Computed values

Formula, Symmetry, System, Theory, Remark, Result
the gas-phase oxidative addition Pt(CH3)2(CO) + NH3 → PtH(CH3)2(NH2)(CO), -, -, PW6B95-D3(BJ)//ωB97X-D3(BJ), the same calculation in ωB97M-V missed its lab check on activation energies, singlet TS enthalpy relative to isolated reactants (T = 298 K) 104.9 kJ mol⁻¹
the aqueous cleavage of the Ge-Ge bond of GeH3-GeH3 (a cluster model of germanium) by HF2⁻, -, "3 further explicit waters, etchant at 1 mol/L, direct path with no adduct", ωB97M-V/C-PCM//B3LYP-D4, "this method missed its lab check; in ωB97M-V/SMD it lies below a neighboring minimum, so is no barrier from that side", ΔG(separated reactants → TS2) at 25 °C (H transfer) 142.0 kJ mol⁻¹
"ZnEt2 adsorbed on Mo(110), with half a layer of O in threefold hollows (2×1)", -, "coverage 0.89 per nm², intact", r²SCAN+rVV10, "at best metastable, as a reacted form is lower in r2SCAN+rVV10", closest bonding distance of adsorbate Zn to surface Mo 2.71 Å; closest bonding distance of adsorbate C to surface Mo 2.56 Å; largest-magnitude change in Zn-C bond length on adsorption (signed) 0.127 Å; largest-magnitude change in C-H bond length on adsorption (signed) 0.021 Å; largest-magnitude change in C-C bond length on adsorption (signed) -0.015 Å
gas-phase CHF2Cl fragmenting into CHF2 and atomic chlorine, -, -, PBE0-D3(BJ)//ωB97X-D3(BJ), not checked against measurements, 0 K bond dissociation energy 3.60 eV
zinc-blende SiGe, -, "substitutional Tc impurity at the Si site (Tc(Si)), an ordered alloy, charge -1, atom: Ge with 1 Tc at 2.39 Å and 3 Si at 2.40 Å, 2.4 Å from the defect", PBEsol ΔSCF on r²SCAN geometries, such values missed their lab check; one k-point can split like atoms by about 0.3 eV, Ge 2p core-level binding energy shift from the defect-free crystal -0.75 eV
In4AsP3, P-43m, "interstitial O, an ordered alloy, with the pure elements as reservoirs", rev-vdW-DF2 with HSE06 band edges, a lower state may be missing; not checked against measurements, formation energy with the Fermi level at midgap -1.31 eV; most stable charge state with the Fermi level at midgap 0.00 e
amorphous SiO2 with 4.1 OH/nm², -, "tricarbonyl(trimethylenemethane)ruthenium adsorbed on a full inhibitor layer of trimethoxy(phenyl)silane (bound by SiPh(OMe)3 + H* → SiC8H11O2* + CH4O; 2.1 per nm²), 1.45 nm² cell", transition-state theory on rev-vdW-DF2//r²SCAN+rVV10, not checked against measurements; one patch of a glass that a learned potential made; the slab has a lower form; with estimated vibrations, log10(k_des/s⁻¹) for molecular desorption at 150 °C 12.0
reaction Rh(cod)(Cp)* → Rh(cyclo[CH2CH2CHCHCH2CHCHCH])(Cp)* + H* on Rh(111) precovered with 5.7 NH per nm², -, "1.57 nm² cell, cod: 1,5-cyclooctadiene", harmonic transition-state theory on r²SCAN+rVV10//rev-vdW-DF2, "the same calculation in rev-vdW-DF2 missed its lab check on clean surfaces' barriers; the slab's lower magnetic state isn't used; may be too fast, as any rise to the separated fragments isn't counted", "log10 kf(200 °C) in s⁻¹ 1.9; log10 kf(300 °C) in s⁻¹ 3.8; log10 kf(400 °C) in s⁻¹ 5.2; base-10 logarithm of the reaction probability per incident gas molecule at 300 °C, if not blocked by the layer -3.3"
amorphous In-Ga-Zn oxide (In:Ga:Zn = 4:1:1), -, "O atom (bonded to 3 In and 1 Zn; 2.80 Å from the defect) at an O vacancy holding one H (charge +1; as H on metal; the missing O was bonded to 2 In, 1 Ga and 1 Zn; nearest metals In at 2.1 Å, Ga at 2.1 Å, In at 2.2 Å, Zn at 2.4 Å and Zn at 3.4 Å)", DFT-r2SCAN, "not checked against measurements; a learned potential made the glass; without the cell's charged background, about 0.2 eV higher per unit of positive charge; with the core hole its sign may differ", "initial-state ΔBE(O 1s) vs. the O mean in the defect-free film -0.13 eV; initial-state contribution to the O 1s binding energy shift, referenced to the same atom with no defect present -0.01 eV"
non-crystalline Si3N4 with 4.3 surface NH2 and 4.3 surface NH per square nanometer, -, "reaction [C2H3O2]* + HfCpCl3 → Cl* + [C2H3O2]Hf(C5H5)Cl2 (HfCpCl3 = trichloro(cyclopentadienyl)hafnium) at a full inhibitor layer of acetic acid (bound by AcOH + NH2* → C2H3O2* + NH3; 4.3 per nm²), less one molecule per cell,, 1.16 nm² cell, gas at 10 Pa", transition-state theory on HSE06-D3(BJ)//r²SCAN+rVV10, not checked against measurements; its edge-sharing tetrahedra may be unusually reactive; one patch of a glass that a learned potential made; the slab has a lower form; with estimated vibrations, "common logarithm of the forward reaction rate coefficient (per second, from the adsorbed state) at 250 °C -7.8"
tetragonal LiRh2Si2, #127, r2SCAN structure, DFT-HSE06, -, ballistic conductance per unit area across the (001) plane 0.432 ×10¹⁵ S/m²; ballistic conductance per unit area across the (100) plane 0.377 ×10¹⁵ S/m²; ballistic conductance per unit area across the (110) plane 0.379 ×10¹⁵ S/m²; ballistic conductance per unit area across the (101) plane 0.420 ×10¹⁵ S/m²; ballistic conductance per unit area across the (111) plane 0.409 ×10¹⁵ S/m²
single gas-phase pair of neutral Mg and Pd atoms, -, "lowest electronic state found, classical scattering by the repulsive part of the potential, by centre-of-mass energy", scalar-relativistic r²SCAN, not checked against measurements, σm at 100 eV 3.55 Å²; σm at 300 eV 2.13 Å²; σm at 1000 eV 1.05 Å²; σm at 3000 eV 0.502 Å²
Ni2Al3, P-3m1, "(10-11) surface, outer planes as cut: Al/Al2/Ni/Ni at depths of 0.0/0.1/1.4/1.5 Å, axes: 4.0 × 4.0 × 4.9 Å", RPBE//rev-vdW-DF2, not checked against measurements, specific surface energy (at mid-range chemical potentials) 1.36 J/m^2
"EtSH adsorbed on bare CoSi2(111), ending in a Si-Co-Si trilayer", -, "coverage 0.91 per nm², intact", r²SCAN+rVV10, -, energy cost of deforming the surface to its adsorbed geometry 0.36 eV; adsorbate strain energy (distortion/interaction analysis) 0.03 eV; interaction energy of the deformed adsorbate and surface -1.58 eV; non-local dispersion part of the adsorption energy -0.31 eV
"the aqueous cleavage of the Si-C bond of Si(OH)3-CH2Cl (a cluster model of a low-k film, as made or after a plasma) by water", -, "3 further explicit waters, in pure water, an alternative to the lowest path found, associative path", DLPNO-CCSD(T)/CBS//B3LYP-D4 plus ωB97M-V/SMD solvation, this method missed its lab check, ΔG‡ at 25 °C (maximum rise in G from the reactants or any prior minimum) 182.3 kJ mol⁻¹
mitrofanovite Pt3Te4, -, r2SCAN structure, r²SCAN+SOC + Boltzmann transport with a constant mean free path, "the same calculation in r2SCAN missed its lab check; without dispersion, so weakly bound layers or chains may lie too far apart; so anisotropic that a polycrystal's value can lie far from the mean", effective carrier density derived from the magnitude of the averaged Hall coefficient at 295 K 1.47 ×10²² cm⁻³; Hall mobility per nm of mean free path at 295 K 1.87 cm² V⁻¹ s⁻¹